First-principles data

1. ordered CsYS1.5Te0.5 (P3m1): PET-OMAD-S (machine-learned potential) G_VRH 23.56 GPa, Hill Young's modulus E_H 59.06 GPa, stiffness matrix element C11 70.43 GPa, stiffness matrix element C12 24.86 GPa, stiffness matrix element C13 22.62 GPa, stiffness matrix element C33 78.86 GPa
2. CaLa4Zn5 (P4/mmm): MACE-MPA-0 (machine-learned potential) G_VRH 21.71 GPa, Hill Young's modulus E_H 54.92 GPa, stiffness matrix element C11 57.98 GPa, stiffness matrix element C12 29.03 GPa, stiffness matrix element C13 29.04 GPa, stiffness matrix element C33 60.39 GPa
3. ordered Ba0.25Sr0.75Se0.75Te0.25 (Immm): PET-OMAD-S (machine-learned potential) G_VRH 23.09 GPa, Hill Young's modulus E_H 57.89 GPa, ω_max(Γ) of the simulation cell 161.2 1/cm, energy of mixing ΔE_mix (reference states: Ba4Se3Te and Sr4Se3Te, both in space group I4/mmm) 22.58 meV atom⁻¹, Poisson's ratio from the Hill-averaged bulk and shear moduli 0.254, longitudinal sound velocity v_l (polycrystalline) 3.814 km/s
4. Na2TiF6 (P-31m): PBEsol G_VRH 25.01 GPa, Hill Young's modulus E_H 63.58 GPa, stiffness matrix element C11 72.54 GPa, stiffness matrix element C12 27.09 GPa, stiffness matrix element C13 35.24 GPa, stiffness matrix element C33 78.21 GPa
5. Rb3NbSeSTe2 (Cm): PET-OMat-S (machine-learned potential) G_VRH 5.45 GPa, Hill Young's modulus E_H 14.19 GPa, ω_max(Γ) of the simulation cell 434.0 1/cm, energy of mixing ΔE_mix (reference states: Rb3NbSe2Te2 and Rb3NbS2Te2, both in space group Fmm2) -1.076 meV atom⁻¹, Poisson's ratio from the Hill-averaged bulk and shear moduli 0.301, longitudinal sound velocity v_l (polycrystalline) 2.308 km/s
6. ordered In0.25Al0.75As0.75P0.25 (Pm): PET-OMat-S (machine-learned potential) G_VRH 36.89 GPa, Hill Young's modulus E_H 93.05 GPa, energy of mixing ΔE_mix (reference states: InAl3As4 and InAl3P4, both in space group Pmm2) 3.368 meV atom⁻¹, Poisson's ratio from the Hill-averaged bulk and shear moduli 0.261, empirical Vickers hardness estimate 5.570 GPa, longitudinal sound velocity v_l (polycrystalline) 5.422 km/s
7. LiCdTi2Al2Ga2 (Fmm2): MACE-MPA-0 (machine-learned potential) G_VRH 58.35 GPa, Hill Young's modulus E_H 144.2 GPa, ω_max(Γ) of the simulation cell 405.2 1/cm, energy of mixing ΔE_mix (reference states: CdTiAlGa and LiTiAlGa, both in space group Pmm2) 8.369 meV atom⁻¹, Poisson's ratio from the Hill-averaged bulk and shear moduli 0.236, longitudinal sound velocity v_l (polycrystalline) 5.659 km/s
8. Sc2Pb3Ge (Pm): PET-MAD-S 1.6 (machine-learned potential) G_VRH 22.08 GPa, Hill Young's modulus E_H 59.30 GPa, energy of mixing ΔE_mix (reference states: ScGe2 and ScPb2, both in space group Cmcm) 73.02 meV atom⁻¹, Poisson's ratio from the Hill-averaged bulk and shear moduli 0.343, longitudinal sound velocity v_l (polycrystalline) 3.203 km/s, aggregate shear-wave velocity V_S 1.567 km/s
9. Ba2AlSnAs (P21/m): r2SCAN G_VRH 16.71 GPa, Hill Young's modulus E_H 42.20 GPa, Poisson's ratio from the Hill-averaged bulk and shear moduli 0.263, longitudinal sound velocity v_l (polycrystalline) 3.394 km/s, aggregate shear-wave velocity V_S 1.925 km/s, Θ_D (elastic) 192.2 K
10. Hf2ZrN4 (Cmcm): PBEsol G_VRH 142.5 GPa, Hill Young's modulus E_H 359.4 GPa, Poisson's ratio from the Hill-averaged bulk and shear moduli 0.262, longitudinal sound velocity v_l (polycrystalline) 6.575 km/s, aggregate shear-wave velocity V_S 3.737 km/s, Θ_D (elastic) 544.4 K
11. ordered Zn0.75Hg0.25S0.25Se0.75 (Pm): MACE-MPA-0 (machine-learned potential) G_VRH 21.42 GPa, Hill Young's modulus E_H 56.76 GPa, Poisson's ratio from the Hill-averaged bulk and shear moduli 0.325, longitudinal sound velocity v_l (polycrystalline) 3.822 km/s, aggregate shear-wave velocity V_S 1.947 km/s, Θ_D (elastic) 223.8 K
12. CsMoTeO6 (P312): PET-OMat-S (machine-learned potential) G_VRH 15.28 GPa, Hill Young's modulus E_H 41.32 GPa, stiffness matrix element C11 118.4 GPa, stiffness matrix element C12 90.59 GPa, stiffness matrix element C13 14.42 GPa, stiffness matrix element C33 42.43 GPa
13. MgCdZnS3 (Imm2): PET-OMat-S (machine-learned potential) G_VRH 22.75 GPa, Hill Young's modulus E_H 60.39 GPa, Poisson's ratio from the Hill-averaged bulk and shear moduli 0.327, longitudinal sound velocity v_l (polycrystalline) 4.975 km/s, aggregate shear-wave velocity V_S 2.521 km/s, Θ_D (elastic) 295.6 K
14. Ti2ZnGe3 (Amm2): PET-OMat-S (machine-learned potential) G_VRH 66.85 GPa, Hill Young's modulus E_H 165.5 GPa, Poisson's ratio from the Hill-averaged bulk and shear moduli 0.238, longitudinal sound velocity v_l (polycrystalline) 5.450 km/s, aggregate shear-wave velocity V_S 3.197 km/s, Θ_D (elastic) 418.4 K
15. ordered ScInTe0.75Se1.25 (Cm): MACE-MPA-0 (machine-learned potential) G_VRH 16.30 GPa, Hill Young's modulus E_H 41.16 GPa, ω_max(Γ) of the simulation cell 237.6 1/cm, Poisson's ratio from the Hill-averaged bulk and shear moduli 0.263, longitudinal sound velocity v_l (polycrystalline) 3.104 km/s, aggregate shear-wave velocity V_S 1.761 km/s
16. ordered Al2SiSe0.5S0.5 (I-4): MACE-MPA-0 (machine-learned potential) G_VRH 26.15 GPa, Hill Young's modulus E_H 70.33 GPa, ω_max(Γ) of the simulation cell 413.6 1/cm, energy of mixing ΔE_mix (reference states: Al2SiS and Al2SiSe, both in space group I-42d) 2.457 meV atom⁻¹, Poisson's ratio from the Hill-averaged bulk and shear moduli 0.345, longitudinal sound velocity v_l (polycrystalline) 6.612 km/s
17. ordered K0.5Rb2.5AuBr2 (C2/m): PBEsol G_VRH 6.38 GPa, Hill Young's modulus E_H 16.47 GPa, ω_max(Γ) of the simulation cell 105.1 1/cm, energy of mixing ΔE_mix (reference states: Rb3AuBr2 and K3AuBr2, both in space group Immm) 1.638 meV atom⁻¹, Poisson's ratio from the Hill-averaged bulk and shear moduli 0.290, longitudinal sound velocity v_l (polycrystalline) 2.285 km/s
18. In7As4Sb3 (R3): PBEsol G_VRH 23.25 GPa, Hill Young's modulus E_H 60.29 GPa, stiffness matrix element C11 85.20 GPa, stiffness matrix element C12 34.09 GPa, stiffness matrix element C13 28.88 GPa
19. ordered BaY2Se1.5S1.5 (C2/m): SevenNet-l3i5 (machine-learned potential) G_VRH 29.33 GPa, Hill Young's modulus E_H 76.16 GPa, ω_max(Γ) of the simulation cell 258.3 1/cm, energy of mixing ΔE_mix (reference states: BaY2S3 and BaY2Se3, both in space group P-3m1) 9.751 meV atom⁻¹, Poisson's ratio from the Hill-averaged bulk and shear moduli 0.298, longitudinal sound velocity v_l (polycrystalline) 4.463 km/s
20. YAgOSe (R-3m): SevenNet-l3i5 (machine-learned potential) G_VRH 29.21 GPa, Hill Young's modulus E_H 78.44 GPa, stiffness matrix element C11 119.3 GPa, stiffness matrix element C12 70.70 GPa, stiffness matrix element C13 65.22 GPa, stiffness matrix element C33 109.7 GPa
21. Al3GaP4S12Se4 (P1): PET-MAD-S 1.6+D3(BJ) (machine-learned potential) G_VRH 18.16 GPa, Hill Young's modulus E_H 44.80 GPa, ω_max(Γ) of the simulation cell 551.3 1/cm, energy of mixing ΔE_mix (reference states: AlPS3Se and GaPS3Se, both in space group P1) 0.004 meV atom⁻¹, Poisson's ratio from the Hill-averaged bulk and shear moduli 0.234, longitudinal sound velocity v_l (polycrystalline) 4.228 km/s
22. Ti6C3O2 (C2/m): MACE-MPA-0 (machine-learned potential) G_VRH 124.4 GPa, Hill Young's modulus E_H 311.4 GPa, Poisson's ratio from the Hill-averaged bulk and shear moduli 0.252, longitudinal sound velocity v_l (polycrystalline) 8.756 km/s, aggregate shear-wave velocity V_S 5.045 km/s, Θ_D (elastic) 750.5 K
23. AcHO2 (P21/m): PBEsol G_VRH 33.02 GPa, Hill Young's modulus E_H 87.02 GPa, Poisson's ratio from the Hill-averaged bulk and shear moduli 0.318, longitudinal sound velocity v_l (polycrystalline) 4.082 km/s, aggregate shear-wave velocity V_S 2.109 km/s
24. Fe9Al2In10 (C2): PET-OMat-S (machine-learned potential) G_VRH 41.10 GPa, Hill Young's modulus E_H 106.5 GPa, ω_max(Γ) of the simulation cell 335.4 1/cm, energy of mixing ΔE_mix (reference states: Fe3Al4 and Fe3In4, both in space group C2/m) 21.91 meV atom⁻¹, Poisson's ratio from the Hill-averaged bulk and shear moduli 0.295, longitudinal sound velocity v_l (polycrystalline) 4.258 km/s